formula & space group & case & theory & remark & result \\
\hline
CuGe$_2$IrLa & I$\bar{4}$m2 & (100)-oriented surface, slab thickness = 6.3 Å & r2SCAN meta-GGA & - & average nearest-neighbor distance ⟨d$_{NN}$⟩ 2.531 Å; slab thickness between the outermost nuclei 4.804 Å; shortest nearest-neighbor distance 2.375 Å \\
Ge$_3$Ni$_6$Pt$_2$Si$_5$ & Pm & neutral point defect Va$_\text{Si}$ (site 4 of 5), 32-site supercell & r2SCAN meta-GGA & - & density of states within about 0.4 eV of the Fermi energy 0.301 states/eV per atom \\
eta-Cu$_3$OTi$_3$ & - & - & r2SCAN meta-GGA & - & density of states within about 0.4 eV of the Fermi energy 0.861 states/eV per atom \\
BrO$_9$V$_4$ & P1 & large pair separation & DFT (PBEsol) & doubtful: the reference from which the result counts may be unsound & pair interaction energy E$_{int}$ (negative values indicate attraction) 0.406 eV \\